Calculated properties

At the r2SCAN-D4//ωB97X-D3(BJ) level, the prereaction complex for gas-phase formation of Hf(HCOO)F$_{3}$ and HF from HfF$_{4}$ and HCOOH by protonolysis (singlet) (remark: not checked against measurements) shows an enthalpy at 298 K relative to the separated reactants of -98.2 kJ/mol. According to PBE0-D3(BJ)//ωB97X-D3(BJ), the Mo(CO)₅···SiH₂Cl₂ precursor complex on the gas-phase oxidative-addition pathway to MoH(SiHCl₂)(CO)₅ (in the singlet electronic state) (remark: not checked against measurements) has an enthalpy at 298 K relative to the separated reactants of -61.4 kJ/mol. At the r2SCAN-D4//ωB97X-D3(BJ) level, the gas-phase MoF₆···AlCl₃ adduct formed prior to ligand exchange to MoClF₅ and AlCl₂F (in the singlet electronic state) (remark: not checked against measurements) shows an enthalpy at 298 K relative to the separated reactants of -45.1 kJ/mol. At the ωB97M-V//ωB97X-D3(BJ) level, the gas-phase SiH₃N(CH₃)₂···AlCl₃ adduct formed prior to ligand exchange to SiH₂ClN(CH₃)₂ and AlHCl₂ (in the singlet electronic state) (remark: not checked against measurements) shows an enthalpy at 298 K relative to the separated reactants of -157.9 kJ/mol. According to r2SCAN-D4//ωB97X-D3(BJ), a reaction intermediate of Ir(CH$_{2}$CHCH$_{2}$)(CO)$_{2}$ + H$_{2}$ → IrH$_{2}$(CH$_{2}$CHCH$_{2}$)(CO)$_{2}$ (oxidative addition, gas phase) (singlet, with both the old and the new bonds) (remark: not checked against measurements) has an enthalpy at 298 K relative to the separated reactants of 24.6 kJ/mol. According to r2SCAN-D4//ωB97X-D3(BJ), the prereaction complex for CH$_{3}$C(O)OH(g) + Si(O)(OSiH$_{3}$)$_{3}$(g) → CH$_{2}$C(O)OH(g) + Si(OH)(OSiH$_{3}$)$_{3}$(g) (doublet; second reactant: a molecular model of a non-bridging oxygen, which is an Si-O radical; surface modeled: silica) (remark: not checked against measurements) has an enthalpy at 298 K relative to the separated reactants of -69.3 kJ/mol. At the ωB97M-V//ωB97X-D3(BJ) level, the reactant complex of the gas-phase reaction Si(CH3)3(N(CH3)2) + Si(OH)(NH2)3 → Si(CH3)3(OSi(NH2)3) + HN(CH3)2 (singlet; second reactant: a molecular model of a silanol on nitride; surface modeled: silicon nitride) (remark: not checked against measurements) shows an enthalpy at 298 K relative to the separated reactants of -36.8 kJ/mol. According to PBE0-D3(BJ)//ωB97X-D3(BJ), the pre-reactive complex for gas-phase ligand exchange between SiH$_{3}$N(CH$_{3}$)$_{2}$ and Al(CH$_{3}$)$_{2}$Cl to form SiH$_{2}$ClN(CH$_{3}$)$_{2}$ and AlH(CH$_{3}$)$_{2}$ (singlet) (remark: not checked against measurements) has an enthalpy at 298 K relative to the separated reactants of -108.8 kJ/mol.